Computed values

Calculations on a F-on-O substitution (F_O) (site 1 of 2) in monoclinic SrCa2Cu3O6 [#10] (substitution level 1/12) with PBE yield a ΔE_sub of -1.39 eV. Calculations on a neutral Mo vacancy in WMoS2Se2 [P3m1] (24-atom cell) with HSE03 yield a calculated energy gap between occupied and unoccupied states of 0.027 eV, a total spin magnetic moment of the cell of 0.000 μ_B and a largest atomic spin magnetic moment of 0.314 μ_B. With LDA, we obtain for cubic FeCo [#221] (remark: doubtful) a density of states within about 0.4 eV of the Fermi energy of 0.915 states/eV per atom and a spin polarization P close to the Fermi level of -52.66 %. Calculations on a monoclinic AgAl5(001) slab [#10] (6.9 Å thick layer) with LDA yield a surface formation energy of 0.96 J/m². With PBEsol, we obtain for the (100) surface of Nb2CrMnP2 [Pmn21] (3.5 Å film) a magnetic moment per atom of 0.08 μ_B/atom. Calculations on orthorhombic Rb2MnS2 [#72] with HSE06 (remark: not the ground state) yield a calculated largest E_g near the Fermi energy of 2.833 eV, a calculated energy gap between occupied and unoccupied states of 2.833 eV and a largest atomic spin magnetic moment of 4.308 μ_B. With LAK, we obtain for a trigonal Li2ZrF6(10-10) slab [#162] (17.2 Å thick layer) an E_vac − E_VBM of 9.38 eV. Calculations on Fe2CoNi [Pmmm] with PBEsol yield an enthalpy of formation of 0.01 eV per atom. Calculations on a Co-on-Zn substitution (Co_Zn) in trigonal ordered Cd0.5Zn0.5O [#156] (substitution level 1/9) with PBEsol yield a lattice constant a of 3.374 angstrom, a cell length c of 5.643 angstrom, an average nearest-neighbor distance at the 4-coordinate dopant site of 1.949 angstrom and a relative change in mean atomic volume of -0.220 %. With LDA, we obtain for rhombohedral ordered CdS0.6Se0.4 [#160] a calculated largest E_g near the Fermi energy of 0.456 eV and a calculated energy gap between occupied and unoccupied states of 0.456 eV. With SevenNet-0 (machine-learned potential), we obtain for a neutral O-site vacancy (V_O) (next to 2 Ge and 1 Ti) in orthorhombic TiGeO4 [#65] (24-atom cell, μ_i = μ_i(pure element)) an E_f of 4.33 eV. With WC, we obtain for a rhombohedral PbZnS2(11-20) slab [#160] (7.8 Å thick layer) (remark: doubtful: it includes the strain energy of another functional's geometry) a surface formation energy of 0.32 J/m².